| Compound | Symmetry | Theory | Remark | E_form [eV/atom] |
|---|---|---|---|---|
| C2SiN4 | Pm | SevenNet-l3i5+D3(BJ) (machine-learned potential) | - | 0.14 |
| hafnium germanate (HfGeO4) | No. 113 | r2SCAN | - | -2.79 |
| C5Ta3Ti2 | No. 12 | revTPSS | doubtful: it includes the strain energy of another functional's geometry | -0.90 |
| In2NP | No. 156 | PW91 | doubtful: it includes the strain energy of another functional's geometry | 0.01 |
| Bi2Se | I41/amd | PET-OMAD-S (machine-learned potential) | - | -0.15 |
| C7HfSi6 | No. 160 | PBEsol | - | -0.17 |
| Co3Mn3S8 | No. 166 | PBE | - | -0.54 |
| Hf3N4O6Ti3 | No. 8 | PBE | doubtful: it includes the strain energy of another functional's geometry | -2.64 |
| Ba2O9PbTi3 | No. 123 | PBEsol | - | -2.94 |
| ordered KCl0.5Br0.5 | No. 123 | PBE | - | -1.83 |
| CrMo2N4Nb | No. 10 | PBE | - | -0.57 |
| TaVS5 | Pm | WC | doubtful: it includes the strain energy of another functional's geometry | -0.56 |